Simulation summary

VCuI₂F (C2/m) (at a pressure of 3 GPa) was studied in HSE03, where its net moment equals 0.0 μB/atom.